Calculated properties

Formula	Symmetry	Case	Method	Result	expt.
HfOsTe	F-43m	temperature: 300	Boltzmann equation in PET-MAD, on a structure that the potential relaxed and DFT didn't	coherence fraction κC/κL at 300 K (MLIP, BTE) 0.66 %; MLIP-BTE ratio of four-phonon to total scattering for heat-conducting modes at T = 300 K 4.3 %; MFP below which phonons contribute 50% of κ_lat at 300 K (ML potential, BTE) 28.7 nm; MLIP lattice thermal conductivity in the a direction at 300 K from the phonon BTE 11.54 W m-1 K-1; MLIP-BTE κl ∥ b at 300 K 11.54 W m-1 K-1; c-axis lattice thermal conductivity at 300 K from the Boltzmann transport equation with a machine-learned potential 11.54 W m-1 K-1	-
Au₂SnSb	P4/mmm	-	DFT-r2SCAN	bulk modulus K 86 GPa	-
V₂Mo₂O₁₁	P1	-	r²SCAN+rVV10	mass density 3.94 g/cc; decomposition energy ΔEd (compound minus competing phases) 35 meV atom⁻¹; cohesive energy 5.80 eV/atom	-
Sr₂PtAs₂	Immm	-	DFT-r2SCAN	formation energy from the elements -1.18 eV/atom	-
W₃B₂C₂	P6₃/mmc	(101̄1) facet	DFT-r2SCAN	work function φ 4.86 eV	-
NiPd₃O₆	Pbam	-	r²SCAN+U	average volume per atom 10.9 Å3/atom	-
Sr₃Ca₃HfSn₅O₁₈	P2₁/m	-	MPB, on r²SCAN with the gap of HSE06	shortest wavelength with anomalous dispersion in a waveguide 599 nm	-
CsCl2F	Pnma	wavelength: 193	HSE06 with independent particles	electronic dielectric constant ε∞ (HSE06, IPA) 2.97	-
perovskite sodium magnesium hydride	-	-	DFT-r2SCAN	net magnetization 0.00 μB/atom	-
WSe2	P-6m2	-	r²SCAN+rVV10	formation energy from the elements -0.61 eV/atom	WSe2 (P63/mmc): formation enthalpy -185.5 kJ/mol (powder, 298.15 K, fluorine combustion calorimetry)
MgBe7O8	P3m1	temperature: 300, grain: 20	DFT-HSE06	phonon thermal conductivity in the direction of highest conductivity at 300 K from HSE06 Boltzmann transport calculations 56.32 W m-1 K-1; HSE06-BTE average κ_lat at 300 K with no isotope scattering 51.75 W m-1 K-1; HSE06-BTE ratio of four-phonon to total scattering for heat-conducting modes at T = 300 K 3.0 %; κ-weighted median phonon MFP (HSE06, BTE, 300 K) 73.9 nm; HSE06 lattice thermal conductivity in the a direction at 300 K from the phonon BTE 47.40 W m-1 K-1; bb component of the lattice thermal conductivity tensor at 300 K (BTE with HSE06 force constants) 47.40 W m-1 K-1	-
Ta4W7O31	Cm	-	DFT-r2SCAN	net magnetization 0.00 μB/atom	-
Cu₆Mn₁₃Al₅Te₂₄	C222	-	r²SCAN+rVV10	fully quasi-harmonic mean linear thermal expansivity at T = 300 K computed with r2SCAN 5.3 ppm/K; percentage of the positive CTE contribution offset by negative-Grüneisen modes at 300 K (r2SCAN+vdW) 49 %	-
MgAs2	I4122	temperature: 300	Boltzmann equation in PET-MAD, on a structure that the potential relaxed and DFT didn't	MLIP-BTE ⟨κ_lat⟩ at 300 K 6.93 W m-1 K-1; maximum directional lattice thermal conductivity κ_lat at T = 300 K (BTE with MLIP force constants) 9.19 W m-1 K-1; LTC in the most thermally resistive direction at 300 K from the phonon Boltzmann equation with MLIP force constants 5.79 W m-1 K-1; ratio of κL along the most conductive direction to that along the least conductive at 300 K (Boltzmann transport, ML interatomic potential) 1.59; κL,avg (300 K, isotopically pure, BTE, MLIP) 7.00 W m-1 K-1; mean relative phonon linewidth at 300 K (BTE, machine-learning potential) 0.81 %	-
rocksalt cadmium sulfide	Fm3̄m	-	r²SCAN+rVV10	net magnetization 0.00 μB/atom	-
CaLaH₅	P4/mmm	-	DFT-PBEsol	mass density 3.86 g/cc; decomposition energy ΔEd (compound minus competing phases) 15 meV atom⁻¹	-